half-Heusler RuTaSb, C at the Sb position (C_Sb) by r²SCAN with HSE06 band edges → emission bandwidth at 300 K for electron capture by a center of charge 0 0.27 eV
MgHgO2 in R-3m, Li on Hg's site by r²SCAN with HSE06 band edges (remark: further charges may be stable) → emission bandwidth at 300 K for electron capture by a center of charge 0 0.48 eV
Mg3Si6P8 in #212, Se at the P position (Se_P), Wyckoff 24e, x = 0.11, y = 0.14, z = 0.38 by r²SCAN with HSE06 band edges → PL band width W(300 K) for hole capture by the -1 state 0.46 eV
hexagonal rubidium magnesium trifluoride, interstitial F (F_i) by r²SCAN with HSE06 band edges → emission bandwidth at 300 K for electron capture by a center of charge 0 0.92 eV
SnZn2Se4 in #82, interstitial Se (Se_i) by r²SCAN+rVV10 with HSE06 band edges → emission bandwidth at 300 K for electron capture by a center of charge +1 0.37 eV
rutile hafnium dioxide, S at the O position (S_O) by r²SCAN with HSE06 band edges (remark: further charges may be stable) → emission bandwidth at 300 K for electron capture by a center of charge +2 1.02 eV
Nb2O2(SO4)3 in Pna21, N on O's site, site 4a at 0.21 0.47 0.04 by r²SCAN with HSE06 band edges (remark: further charges may be stable) → emission bandwidth at 300 K for electron capture by a center of charge 0 0.80 eV
Zr3GeO8 in I-42m, interstitial Ge by r²SCAN with HSE06 band edges (remark: further charges may be stable) → emission bandwidth at 300 K for electron capture by a center of charge +3 0.80 eV
SrY2O4 in Cmcm, Mn on Y's site by r²SCAN with HSE06 band edges (remark: further charges may be stable) → emission bandwidth at 300 K for electron capture by a center of charge +1 0.77 eV
Ga2MgSiN4 in #121, vacancy on the Mg sublattice (V_Mg) by r²SCAN with HSE06 band edges (remark: further charges may be stable) → emission bandwidth at 300 K for electron capture by a center of charge -1 0.56 eV
InYF6 in #225, Sn at the In position (Sn_In) by r²SCAN with HSE06 band edges → PL band width W(300 K) for hole capture by the -1 state 0.91 eV
Rh2Ti2SbAs in #6, O at the As position (O_As), 1a site at (0.25, 0, 0.24) by r²SCAN with HSE06 band edges (remark: further charges may be stable) → PL band width W(300 K) for hole capture by the -2 state 0.19 eV
HoNaRb2F6 in #87, vacancy on the F sublattice (V_F), Wyckoff 4e, x = 0, y = 0, z = 0.26 by r²SCAN with HSE06 band edges → PL band width W(300 K) for hole capture by the 0 state 0.73 eV
wurtzite cadmium(II) sulfide, vacancy on the Cd sublattice (V_Cd) by r²SCAN+rVV10 with HSE06 band edges → emission bandwidth at 300 K for electron capture by a center of charge -1 0.37 eV
PbIBr (lead bromoiodide) in #62, Bi at the Pb position (Bi_Pb) by r²SCAN+rVV10 with HSE06 band edges (remark: further charges may be stable) → PL band width W(300 K) for hole capture by the -1 state 0.52 eV
β-C2S, Nd at the Ca position (Nd_Ca), Wyckoff 4e, x = 0.02, y = 0.0, z = 0.3 by r²SCAN with HSE06 band edges → PL band width W(300 K) for hole capture by the 0 state 0.76 eV